Formula & Space group & System & Method & Remark & Result \\
\hline
monoclinic HfO2 & P21/c & Ta_{Hf}-H_{i} associate, charge 0, C1 symmetry, local vibrational mode: the highest of 3, mainly a stretch of Ta-H & r²SCAN & - & fraction of the mode's kinetic energy localized on the defect's H atom 0.99 \\
4H-SiC & - & C_{i}-O_{i} associate, 4H polytype, charge 0, C1 symmetry, local vibrational mode: the 4th highest of 6 & r²SCAN & may lie within the host's longitudinal optical band & kinetic energy distribution (KED) fraction for one carbon atom in the vicinity of the defect 0.21; fractional contribution to the mode kinetic energy from a C neighbour 1.48 Å away from the O of the defect 0.17; proportion of the vibrational mode's kinetic energy localised on one carbon atom 1.52 Å from the defect's carbon 0.15; fraction of the mode's kinetic energy localized on the defect's C atom 0.12; fractional contribution to the mode kinetic energy from a Si neighbour 1.72 Å away from the C of the defect 0.08 \\